Computed values

LiBa₂CuAs₂ (Pmma) | r²SCAN | largest principal effective mass of holes: 0.94 m_e | DOS effective mass md* for holes: 0.58 m_e | separation ΔE between the top valence band and the next lower band at the hole band edge: 0.00 eV | minimum splitting between the top two valence bands near the VBM: 0.00 eV | electron–hole directional contrast: 2.5 | average effective mass of the heavier carrier: 0.46 m_e
RbNaZnTe₂ (Cccm) | r²SCAN+rVV10 (remark: without LO-TO splitting) | maximum zone-center phonon frequency (no LO-TO splitting): 223 cm⁻¹
ThCuAsO (P4/nmm) | r²SCAN | ρ: 9.66 g/cm³ | energy relative to the most stable decomposition products: -61 meV atom⁻¹ | cohesive energy Ec: 6.00 eV atom⁻¹ | DOS(EF): 0.03 per eV per atom
BaIr₂Si (P4mm) | r²SCAN | heat of formation: -0.28 eV atom⁻¹
KPb₂SbTe₄ (C2/m) | r²SCAN+rVV10 | V/N: 34.8 Å³/atom
Rb₆(TeO₃)TeF₂ (R3m) | r²SCAN with independent particles and HSE06's gap, at 589 nm | Δn at 589 nm (for hν < direct Eg): 0.089 | refractive index n at 589 nm (below the direct band gap): 1.88
LiAlS₂ (I4̄2d) | HSE06 | V/N: 19.8 Å³/atom
CsGeAs₃O₆ (R3m) | r²SCAN | ⟨m*⟩(heavier carrier)/⟨m*⟩(lighter carrier): 21.31
HfRh₂Be (Fm3̄m) | r²SCAN | heat of formation: -0.81 eV atom⁻¹
GaPO₄ (I4̄) | r²SCAN+rVV10 | min ω_opt(Γ): 146 cm⁻¹ | maximum zone-center phonon frequency with LO-TO splitting: 1174 cm⁻¹ | mean polar phonon frequency: 267 cm⁻¹
CsNb₂O₅F (Cc) | r²SCAN, of the electrons alone, at long wavelengths | index of refraction (n): 2.042 | birefringence Δn: 0.208
NiPd₄GaSn₂ (I4/mcm) | r²SCAN | heat of formation: -0.46 eV atom⁻¹
Nb4C2PS2 (R3m) | r²SCAN+rVV10 | maximum directional plasma frequency ωp,max: 3.68 eV | plasma frequency spread Δωp (max − min): 2.54 eV
baddeleyite-type NbON (P2₁/c) | r²SCAN+D4 | ρ: 6.39 g/cm³ | energy relative to the most stable decomposition products: -78 meV atom⁻¹
HfSbTe (P4/nmm) | r²SCAN | computed energy band gap: 0.00 eV
YScCCl₂ (P3m1) | HSE06+D3 | heat of formation: -1.79 eV atom⁻¹
WTeBr₄ (I4) | HSE06 | computed minimum direct band gap: 1.82 eV
GaTeCl (Pnnm) | r²SCAN, averaged at 300 K | average hole effective mass: 0.492 m_e
ThRh₃B₂ (P6/mmm) | r²SCAN+rVV10, from the Fermi surface | average plasma frequency: 5.19 eV
ThIrSn (P4/nmm) | r²SCAN | heat of formation: -0.66 eV atom⁻¹
RbBa₂Nb₃O₁₀ (Cmcm) | r²SCAN | ρ: 5.34 g/cm³ | cohesive energy Ec: 6.33 eV atom⁻¹
ordered Zr₀.₅Ti₀.₅Nb (Fm3̄m) | r²SCAN | total magnetic moment per atom: 0.32 Bohr magnetons per atom
Co₄Cu₃Be₂Al₃ (P4/mmm) | r²SCAN | maximum local magnetic moment: 0.64 μ_B | magnetic polarization J: 0.00 T | absolute DOS spin polarization at EF: 0.0 % | ferromagnetic stabilization energy relative to the lowest competing magnetic order: -8 meV per magnetic atom
Cd₃PI₃ (Pmm2) | r²SCAN+rVV10 | ρ: 5.05 g/cm³ | energy relative to the most stable decomposition products: 13 meV atom⁻¹ | cohesive energy Ec: 2.20 eV atom⁻¹
ordered CuSe₀.₅S₀.₅ (P4̄m2) | r²SCAN | computed energy band gap: 0.00 eV
Bi₂AuGeSe₅ (P2/m) | Slack's formula on r²SCAN+rVV10's elastic constants | lattice thermal conductivity at 300 K from the Slack model: 1.2 W m⁻¹ K⁻¹
CaPt₂B (P6₂22) | r²SCAN | total solar absorptance of a smooth, flat surface: 44 % | −ε1/ε2 at 633 nm: 0.00 | 633 nm reflectivity: 54 % | light transmittance τv of a layer of thickness 10 nm under daylight illumination: 25 % | variation of reflectance R with polarisation at 633 nm: 9 points
Li₃YN₂ (P3̄m1) | r²SCAN | total magnetic moment per atom: 0.00 Bohr magnetons per atom
ordered K₀.₅Na₂.₅TeF (P4/mmm) | r²SCAN | V/N: 22.0 Å³/atom
HoZrSb (I4/mmm) | r²SCAN+rVV10 | current spin polarisation (positive for majority spin): 0.0 % | rms group velocity of electrons at the Fermi energy: 3.15 10⁵ m/s | minimum plasma frequency over all directions: 2.70 eV | resistivity–mean free path product: 16.0 10⁻¹⁶ Ω m² | minimum ρλ over the transport axes: 13.9 10⁻¹⁶ Ω m² | ρ0λ along the worst transport axis: 23.3 10⁻¹⁶ Ω m²
KInBr₂ (Pmmn) | the Bethe-Salpeter equation (on r²SCAN's bands) | Bethe-Salpeter binding energy Eb of the first singlet exciton: 0.668 eV | energy of the first bright exciton relative to the lowest singlet exciton: 47 meV | energy spacing from the lowest singlet exciton (S1) to the first nondark one: 47 meV | total oscillator strength per unit volume of the lowest-energy bright exciton: 3.04 per nm³ | polarization-maximized oscillator strength of the lowest bright excitonic transition: 9.1 per nm³ | singlet–triplet energy gap ΔEST: 387.5 meV
HgCl2 (Pnma) | an independent-particle absorption spectrum (r²SCAN, shifted to HSE06's gap) | photon energy at α = 1 × 10⁴ cm⁻¹: 4.56 eV | ε∞ (IPA): 3.73 | constringence: 27.4 | computed blueshift of the optical absorption onset from the electronic band gap: 0.45 eV